Simulation summary

[r2SCAN meta-GGA] Rh2AuSn4 (space group R-3m): 4d-projected electron count per Rh site in the occupied bands = 8.5, occupied Rh 4d band centre relative to EF = -2.58 eV, 5d-projected electron count per Au site in the occupied bands = 9.6, occupied Au 5d band centre relative to EF = -5.02 eV, 5s-projected electron count per Sn site in the occupied bands = 1.4, occupied Sn 5s band centre relative to EF = -7.59 eV
[r²SCAN+rVV10] C27H34N6RuSi3 (space group R3): 3p-projected electron count per Si site in the occupied bands = 1.8, normalized first moment of the occupied Si 3p projected density of states about the VBM = -2.90 eV, 2p-projected electron count per C site in the occupied bands = 3.0, normalized first moment of the occupied C 2p projected density of states about the VBM = -5.04 eV
[r2SCAN meta-GGA] Na3NpHf2N6 (space group C2/m): 2p-projected electron count per N site in the occupied bands = 4.0, normalized first moment of the occupied N 2p projected density of states about the VBM = -2.24 eV
[r2SCAN meta-GGA] YSc2Ag3 (space group P4/mmm): 4d-projected electron count per Y site in the occupied bands = 2.2, occupied Y 4d band centre relative to EF = -1.92 eV, 3d-projected electron count per Sc site in the occupied bands = 1.8, occupied Sc 3d band centre relative to EF = -1.75 eV, 4d-projected electron count per Ag site in the occupied bands = 9.7, occupied Ag 4d band centre relative to EF = -5.33 eV